Calculated properties

WMoO6 [Pm] by DFT (r2SCAN) → calculated energy band gap 1.72 eV
double perovskite Ba2LiOsO6(110), t_film = 11.4 Å by DFT-PBEsol → surface energy per unit area 0.68 J/m^2
WIrO4(100) [P-421m], t_film = 4.6 Å by DFT-PBEsol → mean nearest-neighbor separation 1.881 Å, film thickness (nucleus to nucleus) 4.384 Å, shortest interatomic distance 1.819 Å
ordered Sn0.5Si0.25Ge0.25 [P-4m2] by GFN1-xTB (tight binding) → cell volume per atom 27.9 Å3/atom
LiInBr2I2 [P2/m], ultrathin sheet, 2L by HSE06@PBE → calculated E_g^dir 2.522 eV
diindium pentatelluride [I4/m] by DFT-PBEsol → electron band mass 0.30 m_e
TaHgS2(11-20) [R-3m], t_film = 5.0 Å by DFT-PBEsol → mean nearest-neighbor separation 2.555 Å, film thickness (nucleus to nucleus) 3.774 Å, shortest interatomic distance 2.310 Å
LiFe6Si2Ge2 [R3m] by PW91 (remark: doubtful: it includes the strain energy of another functional's geometry) → E_mix (ref. LiFe6Ge4 and LiFe6Si4, both R-3m) 9.719 meV/atom